| crystal | space group | functional | L* value | colour parameter a* | CIE 1976 b* coordinate | C*_ab |
|---|---|---|---|---|---|---|
| Yb3Pd2Ga9 | Immm | DFT (r2SCAN) | 82 | -2 | 3 | 3 |
| YSc2MgPd4 | R-3m | DFT (r2SCAN) | 73 | 5 | 11 | 12 |
| PtAu2Sn4 | C2/m | DFT (r2SCAN) | 85 | -1 | -2 | 2 |
| Sc6Pd2In | Immm | DFT (r2SCAN) | 78 | 1 | 8 | 8 |
| ZrAuSn2 | P4/nmm | DFT (r2SCAN) | 82 | -1 | 3 | 3 |
| La3CoGa3Ge2 | P-62m | DFT (r2SCAN) | 79 | 1 | -1 | 1 |
| La3Rh7P4 | C2/m | DFT (r2SCAN) | 75 | 2 | 3 | 4 |
| ThHf2N4 | Cmcm | DFT (r2SCAN) | 61 | 0.00 | -1 | 1 |
| Zn6GaAl12 | R-3 | DFT (r2SCAN) | 94 | -1 | -2 | 2 |
| Ag3Cd4 | Immm | DFT (r2SCAN) | 88 | 3 | -1 | 3 |
| SnAsTe3 | R3m | r2SCAN+rVV10 | 83 | 2 | -6 | 6 |
| YAg5Al2 | Immm | DFT (r2SCAN) | 81 | 4 | 13 | 14 |